Computed values

* freestanding (100)-oriented film of TiO₂ in the α-PbO₂ structure (Pbcn, 6 cation layers thick), reference cell for hkl: 4.5 × 5.5 × 4.9 Å, adsorbate loading per face: 1 HF per 27 Å²: r2SCAN on r2SCAN+rVV10 geometries (remark: not checked against measurements; sensitive to the arrangement of H) magnitude of the vacuum-level step across the film 0.01 eV